Simulation summary

Fe1 Pt1 Rh1 (I4mm, tetragonal) by GGA-PBEsol (remark: not the ground state) => magnetization M 1.0 μ_B/atom
As2 Cr1 (P6_3/mmc, hexagonal) by LAK => spectral reflectance at 589 nm 47.02 %, real refractive index (589 nm) 4.528, optical extinction coefficient at a wavelength of 589 nm 1.905, real refractive index (193 nm) 1.252, optical extinction coefficient at a wavelength of 193 nm 2.576
Y2ZnAl (P4/mmm) by mBEEF => density of states within about 0.4 eV of the Fermi energy 0.541 states/eV per atom
Ba1 Mg1 Si2 Sr1 Zn1 (Pmm2, orthorhombic), superlattice with 1/1 periodicity by GGA-PBEsol => spectral reflectance at 589 nm 54.85 %, optical extinction coefficient at a wavelength of 589 nm 3.175, real refractive index (193 nm) 0.675, optical extinction coefficient at a wavelength of 193 nm 1.775
Cr1 Hf1 N4 Ti2 (Cm, monoclinic) by GGA-PBEsol => formation energy from the elements -1.6 eV atom⁻¹
Cr1 Li1 Na1 Se4 Ti1 (P2, monoclinic), superlattice with 2/2 periodicity by PBEsol+SOC => maximum spin magnetic moment on a single atom 3.167 Bohr magnetons, highest atom-resolved orbital moment m_L in absolute value 0.023 Bohr magnetons
fluorite-type PtAl2 (Fm-3m) by r²SCAN => bulk modulus B_0 142 GPa
Ag5 Sn1 (Cmmm, orthorhombic) by DFT-LDA => density of states within about 0.4 eV of the Fermi energy 0.286 states/eV per atom
Ag1 Au1 Ge1 Te4 Zn1 (P2, monoclinic), superlattice with 2/2 periodicity by optPBE-vdW => formation energy from the elements -0.1 eV atom⁻¹
Hf1 Te4 V1 (P-3m1, trigonal), superlattice with 1/1 periodicity by LDA+SOC => density of states within about 0.4 eV of the Fermi energy 0.669 states/eV per atom, maximum spin magnetic moment on a single atom 1.357 Bohr magnetons, highest atom-resolved orbital moment m_L in absolute value 0.033 Bohr magnetons
K2ZrTiO6 (Cm), 1 + 1 superlattice by HSE => mean interatomic distance between zirconium and its 6 nearest neighbouring atoms 2.102 Å, mean interatomic distance between titanium and its 6 nearest neighbouring atoms 2.010 Å
Au1 Hf1 Sc2 (P4/mmm, tetragonal) by r²SCAN => calculated band gap 0.0 eV
Sc4Hf2TlIn (P4/mmm), 2 + 2 superlattice by r²SCAN => V/N 23 Å³ per atom
tetragonal TiIr by GGA-PBEsol => density of states within about 0.4 eV of the Fermi energy 0.922 states/eV per atom
Mn1 Ti1 W1 (I4mm, tetragonal) by r²SCAN => density of states within about 0.4 eV of the Fermi energy 0.434 states/eV per atom
VGe2 (I4/mmm) by r2SCAN+SOC => V/N 14 Å³ per atom
Mn1 Ta2 V1 (P4/mmm, tetragonal) by SevenNet-0 (machine-learned potential) => arithmetic mean of the Voigt and Reuss shear moduli 45.71 GPa, Young's modulus E in the Hill approximation 128.2 GPa, stiffness matrix element C11 312.3 GPa, stiffness matrix element C12 168.1 GPa, stiffness matrix element C13 170.8 GPa, stiffness matrix element C33 316.7 GPa
Li3AgH4S4 (P2) by HSE => V/N 16 Å³ per atom
Ge2 Mg2 Sr1 (I4/mmm, tetragonal) by GGA-PBEsol => calculated band gap 0.0 eV
CrSCl, sheet, two layers, parallel, Cl over Cl by HISS (remark: doubtful) => CBM depth below vacuum 5.7 eV
purple plague (AuAl2) (Fm-3m) by r²SCAN => formation energy from the elements -0.5 eV atom⁻¹; vs lab value: formation enthalpy -30.2 kcal/mol (298 K)
Cr1 Fe1 Ir6 (Pmma, orthorhombic), superlattice with 2/2 periodicity by SCAN (remark: not the ground state; doubtful: it includes the strain energy of another functional's geometry) => formation energy from the elements -0.2 eV atom⁻¹
NbMo2Al (P4/mmm) by r2SCAN+SOC => calculated band gap 0.0 eV
Al2 Ni1 Pt1 Zr8 (P422, tetragonal) by SevenNet-l3i5 (machine-learned potential) => formation energy from the elements -0.4 eV atom⁻¹